First-principles data

Within r2SCAN, CaPd2O6Se in P2_1/m is found to have a cell volume per atom of 14 Å^3/atom.
CdK4AsP in R3m was studied in r2SCAN, where its cell volume per atom equals 37 Å^3/atom.
MoMnLiO4F in C2/c was studied in HSE06, where its calculated minimum direct energy gap equals 3.75 eV and its calculated band-gap energy (incl. SOC) equals 3.71 eV.
Within r2SCAN, Pd7Se4 in P2_12_12 is found to have a cell volume per atom of 18 Å^3/atom.
Within r2SCAN, Y2Ge in P-62m is found to have a cell volume per atom of 26 Å^3/atom.
PtMn3 in P-4m2 was studied in r2SCAN, where its μ₀M (noncollinearity allowed) equals 0.00 T and its ΔE = E(FM) − E(lowest order, noncollinear included) equals 267 meV per magnetic atom.
Within PBEsol, OsTm4NdTe4 in Cm (compare: mixture) (remark: 4f moments left out) is found to have a highest PBEsol on-site magnetic moment of 0.00 μ_B.
Within r2SCAN, Ni2MnLa in P4/mmm is found to have a heat of formation of -0.1 eV/atom.
Within HSE06, Bi3O2SeSCl in I4mm is found to have a calculated minimum direct energy gap of 1.32 eV.
MgAl3O in P3m1 (no spin) was studied in r2SCAN, where its cell volume per atom equals 15 Å^3/atom.
Within r2SCAN, AgRu3Fe3 in P3m1 (remark: the magnetic order is undecided) is found to have a maximum local moment m_max of 3.06 μ_B, a μ_0M_s of 1.04 T, an absolute DOS spin polarization at E_F of 40 % and a magnetic energy difference ΔE = E_other − E_FM (lowest-energy other order) of 2 meV per magnetic atom.
Sn8Tl4MgCs4 in C2/m (NM calculation) was studied in r2SCAN, where its mass per unit volume equals 5.71 g/cm3 and its cohesive energy per atom equals 2.49 eV/atom.
CuPtO2 in Pmna was studied in r2SCAN+U, where its mass per unit volume equals 10.21 g/cm3.
Ni3MoTi4 in Im-3m was studied in r2SCAN, where its bulk modulus B equals 174 GPa.
Within r2SCAN, RhHfO2(BO3) in P21/c is found to have a magnetization M of 0.0 μB/atom.
Within r2SCAN, a (201)-oriented surface of RhVGe in Pnma is found to have a surface energy γ of 1.9 J m-2.
Within HSE06, Bi5Mn7O18 in P-1 is found to have a calculated minimum direct energy gap of 1.87 eV.
Within r2SCAN+rVV10, MgSb2SiTe6 in R-3 is found to have a cell volume per atom of 31 Å^3/atom.
elemental gallium in P4_22_12 (NM calculation) was studied in r2SCAN, where its mass per unit volume equals 5.94 g/cm3, its cohesive energy per atom equals 2.83 eV/atom and its electronic DOS g(E_F) equals 0.158 per eV per atom. Experimentally, Ga (Cmce) has a cohesive energy of 272 kJ/mol (sublimation enthalpy at 298 K). Experimentally, Ga (alpha (A11), Cmce) has a density of 5.91 g/cm³.
TiMoC2 in P63/mmc was studied in PBEsol, where its heat of formation equals -0.4 eV/atom.
Within HSE06, MoFe2O6 in Cmc2_1 is found to have a cell volume per atom of 15 Å^3/atom.
Within r2SCAN, Au4RbCs4 in I4/m is found to have a cell volume per atom of 52 Å^3/atom.
Fe3TeI4 in Pc was studied in r2SCAN+U+rVV10, where its maximum local moment m_max equals 3.64 μ_B, its μ_0M_s equals 0.00 T, its absolute DOS spin polarization at E_F equals 0.00 % and its magnetic energy difference ΔE = E_other − E_FM (lowest-energy other order) equals -20 meV per magnetic atom.
LaAu2InO4 in P4mm was studied in r2SCAN, where its cell volume per atom equals 16 Å^3/atom.
TcMoO5 in C2 was studied in r2SCAN+U, where its maximum local moment m_max equals 0.55 μ_B and its μ_0M_s equals 0.00 T.
CuPd2F6 in Pbca was studied in r2SCAN+rVV10, where its magnetization M equals 0.0 μB/atom.
Within r2SCAN, AlAu in P2_12_12_1 is found to have a calculated band-gap energy of 0.0 eV. When AlAu (monoclinic B31, P21/m) is measured, the band gap is 0 eV (metallic, no gap).
Within r2SCAN+rVV10, VMn2S3 in Pmmn is found to have a magnetization M of 0.0 μB/atom.
B6S in R-3m was studied in HSE06, where its calculated minimum direct energy gap equals 2.95 eV.
Within r2SCAN+U, MoScFe2O6 in R3 is found to have a magnetization M of 0.0 μB/atom.
Within r2SCAN, SnCu3Li7Na4Te9 in C222_1 is found to have a heat of formation of -0.8 eV/atom.
Ni5Hf2N in Pmmm was studied in r2SCAN, where its cell volume per atom equals 12 Å^3/atom.